Compound; System; Method; Remark; Result
O vacancy near the interface of monoclinic HfO2(001) on amorphous SiO2; 6.0 Å into the amorphous SiO2 from interface 1, total charge 0, reaction: Si-Si + H2 → Si-H + H-Si; r²SCAN+rVV10; "one path at one site in one model; an end point may not be fully relaxed; the path dips below its start; the reactants have a lower arrangement; not checked against measurements"; "E_TS − E_IS 2.40 eV; energy change of the reaction (products minus reactants) -0.11 eV"
amorphous SiO2 surface with an OH density of 4.1 nm⁻²; "reaction [C6H5N]H* + MoO2Cl2 → [C6H5N]MoO2Cl* + HCl at a full inhibitor layer of aniline (bound by aniline + OH* → C6H6N* + H2O; 3.4 per nm²), slab cell with a surface area of 1.45 nm²"; HSE06-D3(BJ)//r²SCAN+rVV10; "not checked against measurements; one patch of a glass that a learned potential made; the slab has a lower form"; "E_TS relative to the separated reactants 1.09 eV; E_a from the adsorbed state 1.78 eV; ΔE_r for forming the adsorbed products from the non-interacting reactants 0.66 eV; ΔE_rxn (separated reactants → separated products) 0.51 eV"